Calculated properties

Pt4Ni5 (space group I4/mmm)
functional: r2SCAN+rVV10
theoretical density: 15.58 g/cc
E_hull (compound itself excluded from the hull): 24 meV per atom
atomization energy per atom: 5.50 eV atom⁻¹
total DOS at the Fermi energy: 1.19 per eV per atom